Calculated properties

At the PBEsol on r2SCAN+rVV10 geometries level, a free-standing (001) film of 6 cation layers cut from polar orthorhombic (Pca21) HfO2 (polar axis c, 1×2 cell, with 2 × (OH⁻ added on the positive face and H⁺ added on the negative face), doped with 1 Ti for Hf per 52 Å² cell, dopants in the outermost cation layer at the polarization's negative face) (remark: the same calculation in r2SCAN+rVV10 missed its lab check) shows a segregation energy from the film's middle (negative if favorable) of -0.598 eV per Ti.

At the PBE0-D3(BJ)//ωB97X-D3(BJ) level, gaseous LaF2⁻ (singlet, anion of: lanthanum difluoride) (remark: the ion may have a lower form) shows an electronic energy of the triplet relative to the singlet of 0.32 eV.